{"compound": "Y2RhSn", "space_group": "P21/m", "method": "DFT-PBEsol", "bulk modulus [GPa]": 78}
{"compound": "triclinic HgMgSe₃TeZn₂", "space_group": "P1", "method": "DFT-r2SCAN", "bulk modulus [GPa]": 53}